Ti$_2$Y$_2$O$_5$Te$_2$ [I4/mmm]; r2SCAN+rVV10; nearest-neighbour Ti–O distance 1.80 Å; nearest-neighbour Y–O distance 2.39 Å; nearest-neighbour Y–Te distance 3.10 Å
MoLiKO$_4$ [Cc]; r²SCAN; nearest-neighbour Mo–O distance 1.77 Å; nearest-neighbour Li–O distance 1.90 Å; nearest-neighbour K–O distance 2.75 Å
Pt$_{12}$Mn$_3$Mg [P4/mmm]; r²SCAN; nearest-neighbour Mn–Pt distance 2.76 Å; Pt–Pt nearest-neighbor distance 2.76 Å; nearest-neighbour Mg–Pt distance 2.77 Å
KCu2H3P2O8F2 [C2/m]; r²SCAN; nearest-neighbour H–O distance 0.97 Å; nearest-neighbour P–O distance 1.50 Å; nearest-neighbour P–F distance 1.61 Å; nearest-neighbour Cu–O distance 1.94 Å; nearest-neighbour K–O distance 2.75 Å